DFT results

r²SCAN gives Fe3SnGe (R-3m) (remark: doubtful) an E_f of 0.0 eV atom⁻¹.